Computed values

We ran HSE06 (relaxed in HSE06) on missing oxygen atom in amorphous In-Zn oxide with an In-to-Zn atomic ratio of 1:5 (150-atom cell, configuration 5) (remark: a learned potential made the glass; not checked against measurements; the highest saddle's energy is only estimated) and found that its migration energy for long-range transport measured from the global-minimum site, charge state +2 is 1.46 eV.

We ran DFT (LDA) on Te-doped anatase TiO2 (1 Te replacing Ti per 16 f.u.) (fully relaxed, P-4m2, axes of the ideal anatase cell, a ≤ b) (remark: not checked against measurements; functionals give different space groups) and found that its a is 3.766 Å, its b is 3.766 Å, its lattice constant c is 9.556 Å and its volume per formula unit is 33.88 Å3.

We ran PBE0-D3(BJ)//ωB97X-D3(BJ) on the gas-phase dissociative ionization e⁻ + InMe2(PH3) → InMe2⁺ + PH3 + 2 e⁻ (remark: not checked against measurements) and found that its thermochemical threshold at 0 K is 6.08 eV.

When *ScBr3 + *AlI2 → *AlBrI2 + *ScBr2 on the mixed Al/Sc-terminated Al3Sc(111) surface is calculated with harmonic transition-state theory on r2SCAN+rVV10//rev-vdW-DF2 (remark: the same calculation in rev-vdW-DF2 missed its lab check on barriers; the barrier may be too low, as DFT didn't follow the whole path), the 200 °C forward rate constant per site at unit coverages, log10(k/s⁻¹) is 5.2, the 300 °C forward rate constant per site at unit coverages, log10(k/s⁻¹) is 6.7, the 400 °C forward rate constant per site at unit coverages, log10(k/s⁻¹) is 7.7 and the log10 of the reverse rate coefficient in s⁻¹ per surface site at 300 °C, for unit coverages of the reacting species is 13.1.

We ran HSE06 on r2SCAN geometries on an In atom (bonded to 5 O; 3.73 Å from the defect) at an O vacancy holding two H (charge +2; as one H on metal and a hydroxyl; the missing O was bonded to 2 In and 1 Ga; nearest metals Ga at 1.8 Å, In at 2.4 Å, Zn at 2.9 Å, In at 3.0 Å and In at 3.7 Å) in a-InGaZnO4 (cooling rate 270 K/ps) (remark: such values missed their lab check, which had only other elements; a learned potential made the glass) and found that its nuclear quadrupole interaction constant C_Q(¹¹⁵In) is 268 MHz.

We ran r2SCAN+rVV10//rev-vdW-DF2 on cyclo-CHCHCHCHCHCHCHCH adsorbed on Cu(111) (remark: the same calculation in rev-vdW-DF2 missed its lab check) and found that its adsorbate binding energy (negative = attractive) is -2.54 eV and its formation energy relative to CH4(g) and H2(g) is 9.36 eV.

We ran r2SCAN on HSE06 geometries on the N-H pair (N_O–H_i) in rutile SnO2 [P42/mnm, tetragonal] (charge +1, spin 1/2, about Cs symmetry, nucleus: N with 3 Sn at 2.10 to 2.13 Å, part of the defect and with the most spin) (remark: a lower, rearranged state exists) and found that its C_Q(¹⁴N) is 4.03 MHz and its spin density integrated over the atom's Voronoi cell is 0.918 electrons.

We ran DFT-HSE06 on the In-Sn pair (In_Si–Sn_Si) in Si (charge 0, spin 1/2, about C3v symmetry, nucleus: Si with 4 Si at 2.34 to 2.36 Å, 7.87 Å from the atom with the most spin, mean of 3 alike) and found that its spin density integrated over the atom's Voronoi cell is 0.013 electrons, its integrated s spin density inside the atomic PAW sphere is 0.001 electrons, its p-orbital spin population in the atom's PAW sphere is 0.006 electrons and its d-orbital spin population in the atom's PAW sphere is 0.001 electrons.

When a C atom (bonded to 3 H and C; 1.9 Å above the adsorbate-free surface's top heavy atom) of intact adsorbed ZnEt2 on hydroxylated m-HfO2(-111) with terminal and bridging OH coverages of 2.3 and 2.3 nm⁻² (at a coverage of 0.76/nm²) is calculated with HSE06 ΔSCF on r2SCAN+rVV10 geometries (remark: its lab check passed, but had no case like this), the BE(C 1s) relative to E_vac of the surface prior to adsorption (single-line experimental calibration) is 289.19 eV.

We ran a collision-limit estimate on ωB97M-V//PBE0-D3(BJ) on the gas-phase reaction AuCl(C2Me2) → AuCl + butyne (C2Me2: 2-butyne, butyne: 2-butyne) (remark: not checked against measurements) and found that its log10 of an upper bound on the high-pressure rate constant in s⁻¹ at 200 °C is -3.3, its log10 of an upper bound on the high-pressure rate constant in s⁻¹ at 300 °C is 0.3 and its log10 of an upper bound on the high-pressure rate constant in s⁻¹ at 400 °C is 2.8.

When Ir(CH2CCH2) adsorbed on Si-terminated IrSi(011) (axes b < a < c) is calculated with rev-vdW-DF2, the minimum bond length from adsorbed-species iridium to surface silicon is 2.30 Å, the d_min(Ir_ads-Ir_surf) is 2.69 Å, the minimum bond length from adsorbed-species carbon to surface silicon is 1.92 Å, the minimum bond length from adsorbed-species carbon to surface iridium is 2.10 Å, the maximum C–H bond distance in the adsorbate is 1.10 Å and the maximum Ir–C bond distance in the adsorbate is 2.20 Å.

When the gas-phase reaction BMe3(C2H4) → BMe3 + C2H4 is calculated with ωB97M-V//PBE0-D3(BJ) (remark: this method missed its lab check; a ligand is only loosely held), the bond dissociation enthalpy at 298 K is 4.3 kJ mol⁻¹, the G(products) − G(reactants) at 298 K and 1 bar is -26 kJ mol⁻¹, the G(products) − G(reactants) at 500 K and 1 bar is -51 kJ mol⁻¹ and the G(products) − G(reactants) at 700 K and 1 bar is -75 kJ mol⁻¹.